| Compound | Space group | System | Functional | Remark | Result |
|---|---|---|---|---|---|
| NiSi | Pmmn | Al substituting for Si, 12.5% Al | r2SCAN | - | electronic density of states near the Fermi level (within about 0.4 eV) 0.200 states/eV per atom |
| La2Fe2GeSi | No. 99 | neutral iron antisite on the germanium site (FeGe), supercell of 24 atoms | SOGGA | doubtful: the result may owe much to the strain of another method's geometry | electronic density of states near the Fermi level (within about 0.4 eV) 1.229 states/eV per atom; spin polarization near EF -30.52 %; M_tot per cell 10.83 μ_B; largest single-site spin moment (m_max) 2.360 μ_B |
| Mg4IrZn | No. 140 | copper dopant on an iridium site (CuIr), sublattice concentration 1/8 | r2SCAN | - | a 6.441 Å; lattice parameter c 11.04 Å; mean dopant–neighbour distance over the 10 closest atoms 2.722 Å; per-atom volume change ΔV/V0 0.125 % |
| Y2Pt2Bi | No. 127 | - | PBEsol | without LO-TO splitting | highest-frequency Γ mode without LO–TO splitting 181 cm-1 |
| Mo2CSi | P-6m2 | (11-20) surface, 7.4 Å film | HISS | doubtful: it includes the strain energy of another functional's geometry | surface energy γ 2.7 J m⁻² |
| Ga8PGeAs5Sb | P1 | middle pair | r2SCAN | doubtful: the reference from which the result counts may be unsound | pair binding energy (negative = bound) 0.037 eV |
| La6Ir2PtNi | No. 146 | neutral interstitial hydrogen (H_i), supercell of 30 atoms | optPBE-vdW | - | electronic density of states near the Fermi level (within about 0.4 eV) 0.771 states/eV per atom |
| Mo3WTe8 | No. 6 | - | OFR2 | - | electronic density of states near the Fermi level (within about 0.4 eV) 0.310 states/eV per atom |
| MgCd4S3Se2 | R3m | - | PBEsol | - | lowest optical phonon frequency at Γ (imaginary shown as negative) 26.12 cm-1 |
| Zr2RhAu6 | C2/m | (001) surface, 12.5 Å film | HSE06 | doubtful: it includes the strain energy of another functional's geometry | surface energy γ 1.6 J m⁻² |
| Ba2Mg4AgAuSi2 | No. 38 | - | PET-MAD-S 1.6 (machine-learned potential) | - | Hill shear modulus 26.98 GPa; E_Hill 67.34 GPa; highest Gamma-point phonon wavenumber of the calculated cell 291.6 cm-1; mixing energy relative to BaMg2AuSi and BaMg2AgSi in the I4mm structure 0.947 meV atom⁻¹; ν_VRH 0.248; polycrystalline P-wave velocity 4.050 km s⁻¹ |
| PbF3 | - | (001) slab, approximately 9 Å thick, with Cl on the outermost F sites | r2SCAN | - | calculated band gap Eg 2.8 eV |
| InGa3P3As | No. 8 | sulfur dopant on a phosphorus site (SP) (site 2 of 4), sublattice concentration 1/12 | MACE-MPA-0 (machine-learned potential) | - | energy of substitution -0.2 eV |
| Mg2Zn2Al(1 0 0) surface | No. 127 | film thickness 6.6 Å | HSE06 | doubtful: it includes the strain energy of another functional's geometry | surface energy γ 1.0 J m⁻² |
| wolframite-type ScTaO4 | - | selenium dopant on a tantalum site (SeTa), sublattice concentration 1/4 | PBEsol | - | M_tot per cell 1 μ_B; largest single-site spin moment (m_max) 0.144 μ_B |
| Cd6SSe2Te3 | No. 21 | neutral cadmium vacancy (VCd) (next to 2 Se and 2 Te), 24-atom supercell, referenced to the pure elements | r2SCAN | - | formation energy 2.9 eV |
| Mg2RhNiSb2 | Ibam | - | MACE-MPA-0 (machine-learned potential) | without LO-TO splitting | highest-frequency Γ mode without LO–TO splitting 238 cm-1 |
| Ag8Sn | I4/mmm | - | PET-OMAD-S (machine-learned potential) | - | volume 17 A^3/atom |
| Nb4W5(1 0 0) surface | No. 139 | film thickness 4.8 Å | PBEsol | - | electronic density of states near the Fermi level (within about 0.2 eV) 1.466 states/eV per atom |
| Hf3ZrS7Te | No. 156 | bismuth dopant on a zirconium site (BiZr), sublattice concentration 1/4 | PET-OMat-S (machine-learned potential) | doubtful: it includes the strain energy of another functional's geometry | energy of substitution 3.8 eV |
| BaLaPd2As2 | P-3m1 | neutral O interstitial, 24-atom cell, from the pure elements | BLYP | doubtful: it includes the strain energy of another functional's geometry | formation energy -2.4 eV |
| MgAu2Ga(10-10) surface | No. 194 | film thickness 7.6 Å | PBEsol | doubtful | electronic density of states near the Fermi level (within about 0.2 eV) 0.350 states/eV per atom |
| Hg2Be3Se3Te2 | No. 8 | - | r2SCAN | - | a 13.43 Å; lattice constant b 4.007 Å; lattice parameter c 10.02 Å; mass density 6.445 g/cc; mean NN distance 2.374 Å; ∠(a, c) of the conventional cell 118.4 ° |
| HfTiMoNi | - | (110) slab, thickness: approx. 9 Å | PBEsol | - | electronic density of states near the Fermi level (within about 0.2 eV) 0.865 states/eV per atom |
| Cd5S2Se3 | No. 119 | - | LDA | - | calculated largest gap near EF 0.413 eV; calculated energy separation between the highest filled and lowest empty states 0.413 eV |
| Na6OTe2(10-10) surface | No. 164 | film thickness 5.9 Å | r²SCAN+D4 | - | calculated min. direct gap 1.300 eV |
| VNbO4(1 1 0) surface | No. 12 | film thickness 11.0 Å | HSE06 | - | electron affinity χ 3.4 eV |
| TiAl2 | I41/amd | (001) surface, 12.1 Å film | r2SCAN | - | mean NN distance 2.724 Å; separation of the film's two opposite outermost atomic planes 10.24 Å; minimum interatomic distance 2.686 Å |
| benitoite-type BaSi4O9 | - | - | evGW0@r²SCAN | - | calculated largest gap near EF 7.185 eV; calculated energy separation between the highest filled and lowest empty states 7.185 eV |
| Cu3Sn | P63/mmc | Pb substituting for Cu, 1 in 18 | HSE06 | doubtful: it includes the strain energy of another functional's geometry | energy of substitution 1.9 eV |
| YNi4ZnSn2(11-20) surface | No. 166 | film thickness 10.5 Å | r2SCAN | - | electronic density of states near the Fermi level (within about 0.2 eV) 0.595 states/eV per atom |
| MgCu2SiSTe3 | Cm | I substituting for Te (site 1 of 2), 1 in 12 | HSE06 | - | calculated largest gap near EF 0.829 eV; calculated energy separation between the highest filled and lowest empty states 0.829 eV; M_tot per cell 1 μ_B; largest single-site spin moment (m_max) 0.245 μ_B |